amorphous phase of In-Ga-Zn-O with 1:3:2 cation stoichiometry, Ga atom (bonded to 5 O at 1.87 to 2.22 Å), pristine, quenched model 2; r²SCAN with semicore states (remark: such values missed their lab check; a learned potential made the glass); ⁷¹Ga quadrupolar coupling constant C_Q 42.2 MHz
bare a-Al₂O₃ surface, surface Al atom (bonded to 5 O; 2.4 Å below the adsorbate-free surface's top heavy atom) beside intact adsorbed HfCl4, coverage 0.90 × 10¹⁴ cm⁻²; r²SCAN+rVV10 (remark: one small patch, and a learned potential made the glass; at best metastable, as a reacted form is lower); shortest Al–O bond 1.80 angstrom; maximum Al–O bond length 2.02 angstrom